Calculated properties

| formula | space group | functional | ε_1 at 633 nm | imaginary part of the dielectric function at 633 nm |
|---|---|---|---|---|
| La2NiCu | #38 | r2SCAN | -5.3 | 19 |
| RhGa2Al6 | #189 | r2SCAN | -2.0 | 51 |
| Fe4Co3 | R3m | r2SCAN | -3.2 | 18 |
| TiW | #139 | r2SCAN | -2.0 | 17 |
| SrPdPtP | #44 | r2SCAN | 2.4 | 11 |
| BaNi9As5 | #194 | r2SCAN | -2.4 | 19 |
| LiBaCu2P2 | #164 | r2SCAN | 3.3 | 6.4 |
| Sr2Ru2Rh3B4 | #69 | r2SCAN | -0.69 | 14 |
| Ni2TaIn | #123 | r2SCAN | 12 | 15 |
| ScMgRh5P2 | #123 | r2SCAN | -9.7 | 25 |
| YCu2ZnGa | #44 | r2SCAN | -12 | 7.7 |
| BaMg5Sn2 | Immm | r2SCAN | 6.1 | 30 |
| Ti4C2ON | P2/m | r2SCAN | -2.0 | 7.0 |
| CeMnNi4 | F-43m | r2SCAN | -5.8 | 29 |
| Nb2FeCo9 | #123 | r2SCAN | -0.95 | 43 |
| BaGa2Si2 | Cmcm | r2SCAN | 22 | 19 |
| MgRh2Ga4 | #136 | r2SCAN | 7.7 | 17 |
| NiCu | #59 | r2SCAN | -10 | 19 |
| Nb5Ru10AlB4 | #83 | r2SCAN | 22 | 29 |
| La2ScIr3Ge4 | #115 | r2SCAN | -0.48 | 14 |
| Ag6Au | R-3m | r2SCAN | -18 | 1.7 |
| Ti4SnBiN2 | #187 | r2SCAN | -3.0 | 18 |
| Pd2RhSe2 | #72 | r2SCAN | 0.46 | 23 |
| Ir2Al5 | #66 | r2SCAN | 7.0 | 17 |
| La4Rh12B3As | Im-3m | r2SCAN | 5.1 | 25 |
| CaYIr | C2/m | r2SCAN | 0.36 | 16 |
| NbMo7 | #123 | r2SCAN | -1.3 | 31 |
| Co8Al | #139 | r2SCAN | -10 | 23 |
| Fe4Ni3 | #139 | r2SCAN | -4.8 | 21 |
| Nb4VMo5 | P4/mmm | r2SCAN | -2.4 | 22 |
| Sc3AlC3 | Pmma | r2SCAN | 0.27 | 12 |
| Pd9AuAl2 | #123 | r2SCAN | -9.9 | 19 |